{"formula": "InS", "case": "atomically thin sheet", "xc": "SevenNet-0 (machine-learned potential)", "lowest optical phonon at the zone centre (negative if imaginary) [cm⁻¹]": 33.21}
{"formula": "rock-salt ZnO", "sg": "Fm3̄m, #225", "case": "+2% biaxial strain in the (111) plane", "xc": "PBE", "lowest optical phonon at the zone centre (negative if imaginary) [cm⁻¹]": 179.6, "mean electronic relative permittivity": 5.711, "measured": "unstrained ZnO (wurtzite, P63mc): electronic permittivity = 3.75"}
{"formula": "Au₃Hg₂", "sg": "C2/m, #12", "xc": "PBEsol", "lowest optical phonon at the zone centre (negative if imaginary) [cm⁻¹]": 68.19}
{"formula": "BiTeCl", "sg": "P63mc", "case": "+1.5% uniaxial strain along [0001], other dimensions held", "xc": "MACE-MPA-0+D3(BJ) (machine-learned potential)", "lowest optical phonon at the zone centre (negative if imaginary) [cm⁻¹]": 22.19}
{"formula": "ScCu2GaO4", "sg": "P-3m1", "case": "-1.5% biaxial strain in the (0001) plane", "xc": "PBE", "lowest optical phonon at the zone centre (negative if imaginary) [cm⁻¹]": 53.06}
{"formula": "SnSi3", "sg": "Fmm2", "case": "+1.8% shear strain between [100] and [001]", "xc": "GFN1-xTB (tight binding)", "lowest optical phonon at the zone centre (negative if imaginary) [cm⁻¹]": 75.06}
{"formula": "TiBi", "sg": "P63/mmc", "xc": "PBEsol", "lowest optical phonon at the zone centre (negative if imaginary) [cm⁻¹]": 102.5}
{"formula": "LaLu2ScO6", "sg": "P3m1", "xc": "MACE-MPA-0 (machine-learned potential)", "lowest optical phonon at the zone centre (negative if imaginary) [cm⁻¹]": 59.41}